Calculated properties

| Formula | System | Method | Remark | Mean length of the stretching bonds [Å] |
|---|---|---|---|---|
| α-cristobalite SiO2(101) with 4.9 single silanols per nm² | band of the S-H stretch of SH bonded to Hf (one mode per cell) at the reacting site after the step O-Hf(OMe)3* + H2S → O-Hf(OMe)2(SH)* + MeOH (earlier: Hf(OMe)4 monomer binds at O-H and loses OMe as MeOH), 1.6 nm² cell | rev-vdW-DF2 | the product may have lower forms | 1.354 |